HfSnSe4 [P-1] was studied in vdW-DF-cx, where its density of states within about 0.4 eV of the Fermi level equals 0.294 states/eV per atom.